1. (01-12) Nd2Fe15Co2 surface (R-3m, No. 166): DFT (r2SCAN) specific surface energy 1.99 J/m2
2. HfTi2MnCo8 (R3m), (02-21) surface: DFT (r2SCAN) specific surface energy 2.65 J/m2
3. (2 1 3) chalcopyrite CdSnP2 surface (I-42d, No. 122): DFT (r2SCAN) (remark: may be polar) specific surface energy 0.83 J/m2
4. (1 1 1) NdMg2FeO6 surface (Pc, No. 7): r2SCAN+U (remark: may be polar) specific surface energy 1.24 J/m2
5. (0 0 1) BiGaO4 surface (P2/c, No. 13): DFT (r2SCAN) specific surface energy 1.13 J/m2
6. (1 1 8) ordered Hg0.4Cd0.4Zn0.2Te surface (I-4m2, No. 119): r2SCAN+rVV10 specific surface energy 0.37 J/m2
7. (1 1 0) FeCoAs4 surface (P2/m, No. 10): DFT (r2SCAN) specific surface energy 1.06 J/m2
8. (1 -1 1) Ba3SrSb2O9 surface (P-1, No. 2): DFT (r2SCAN) (remark: perhaps lowered by a distortion) specific surface energy 1.02 J/m2
9. BiAl(BO3)2 (C2), (111) surface: DFT (r2SCAN) specific surface energy 0.86 J/m2
10. (2 1 0) BeAl2SiN4 surface (Pmn2_1, No. 31): DFT (r2SCAN) specific surface energy 2.33 J/m2
11. (01-11) CaMg2P2 surface (P-3m1, No. 164): r2SCAN+rVV10 specific surface energy 0.78 J/m2
12. (1 0 0) TaCoNi2 surface (Amm2, No. 38): DFT (r2SCAN) specific surface energy 2.54 J/m2
13. double perovskite Ba2YSbO6 (Fm-3m), (311) surface: DFT (r2SCAN) (remark: may be polar) specific surface energy 1.50 J/m2
14. RbSrCl3 (Pm-3m), (310) surface: r2SCAN+rVV10 (remark: perhaps lowered by a distortion) specific surface energy 0.30 J/m2
15. (0 1 1) Mo2CoB2 surface (Immm, No. 71), ISPIN = 1: DFT (r2SCAN) specific surface energy 3.77 J/m2
16. Cs2TeO4 (Pnma), (010) surface: DFT (r2SCAN) specific surface energy 0.22 J/m2